Calculated properties

According to LAK on r2SCAN geometries, an O atom (bonded to 2 In and 2 Zn at 1.97 to 2.29 Å) in low-density amorphous InGaZnO₄ (5.24 g/cm³) (defect-free, quenched sample 5) (remark: such values missed their lab check; a learned potential made the glass) has an electric quadrupole coupling constant C_Q of the O-17 nucleus of -1.77 MHz.